Compound & Case & Method & Remark & Result \\
\hline
amorphous HfO2 with 6.7×10¹⁴ OH/cm² & reaction imidazole → N2C3H3* + H* (by N-H scission), 1.19 nm² surface unit cell, gas-phase pressure of 10 Pa & transition-state theory on HSE06-D3(BJ)//r2SCAN+rVV10 & r2SCAN+rVV10 missed its lab check on sticking probabilities; one patch of a glass that a learned potential made; with estimated vibrations & common logarithm of the forward reaction rate coefficient (per second, from the adsorbed state) at 250 °C 7.2 \\
amorphous InGaZnO4 & O atom (bonded to 1 In and 2 Zn; 3.48 Å from the defect) at an O vacancy (charge 0; the missing O was bonded to 1 In and 3 Zn; nearest metals In at 1.6 Å, Zn at 1.8 Å, Zn at 2.2 Å, Zn at 2.6 Å and In at 3.2 Å) & r2SCAN & not checked against measurements; a learned potential made the glass; with the core hole its sign may differ & initial-state chemical shift of the O 1s binding energy from its mean in the defect-free film -0.56 eV; initial-state ΔBE(O 1s) vs. the same atom without the defect 0.10 eV \\
amorphous SiO2 with 4.1×10¹⁴ OH/cm² & reaction O-[C8H11O2Si]* + Ru(EtCp)2 → O-Ru(EtCp)* + [C8H11O2Si]EtCp (Ru(EtCp)2 = bis(ethylcyclopentadienyl)ruthenium) at a full inhibitor layer of trimethoxy(phenyl)silane (bound by SiPh(OMe)3 + H* → SiC8H11O2* + CH4O; 2.1 per nm²), less one molecule per cell,, 1.45 nm² surface unit cell, gas-phase pressure of 10 Pa & transition-state theory on rev-vdW-DF2//r2SCAN+rVV10 & not checked against measurements; a higher saddle may lie on the way; from a constrained structure, not a true saddle; one patch of a glass that a learned potential made; the reference layer relaxed to a lower form; the slab has a lower form; with estimated vibrations & lg(r_net / s⁻¹) per site, competing pathways excluded, T = 150 °C -46.0; lg(r_net / s⁻¹) per site, competing pathways excluded, T = 250 °C -37.5; lg(r_net / s⁻¹) per site, competing pathways excluded, T = 350 °C -31.7 \\
bare Mo(110) & reaction H2O → OH* + H* (dissociative adsorption), 1.12 nm² cell & transition-state theory on RPBE//r2SCAN+rVV10 & r2SCAN+rVV10 missed its lab check on barriers & log10 of the surface reaction rate constant in s⁻¹, starting from the adsorbed state, at 100 °C 7.3; log10 of the surface reaction rate constant in s⁻¹, starting from the adsorbed state, at 200 °C 8.3; log10 of the surface reaction rate constant in s⁻¹, starting from the adsorbed state, at 300 °C 9.0; log10 of the surface reaction rate constant in s⁻¹, starting from the adsorbed state, at 400 °C 9.4 \\
bare Ru(0001) & reaction [C2H3O2]* + HfCp2Cl2 → Cl* + [C2H3O2]Hf(C5H5)2Cl* (HfCp2Cl2 = dichlorobis(cyclopentadienyl)hafnium) at a full inhibitor layer of acetic acid (bound by AcOH → C2H3O2* + ½ H2; 7.6 per nm²), less one molecule per cell,, 1.57 nm² cell, gas at 10 Pa & transition-state theory on optB88-vdW//r2SCAN+rVV10 & not checked against measurements; from a constrained structure, not a true saddle; with estimated vibrations & common logarithm of the forward reaction rate coefficient (per second, from the adsorbed state) at 250 °C -6.7 \\
Cl-terminated Si(001)-(2×1) with rebonded SB steps & reaction PH3(g) + Cl* → PH2* + HCl(g) (exchange with a surface group; the two bonds swap partners) at a surface Si atom that is rebonded to a step, 4.73 nm² slab cell & RPBE//r2SCAN+rVV10 & not checked against measurements; a higher saddle may lie on the way; the saddle covers only a later part of the step & barrier height referenced to the adsorbed state 1.20 eV; ETS − E(separated reactants) 1.51 eV; reverse barrier height with respect to the products in their adsorbed state 0.15 eV \\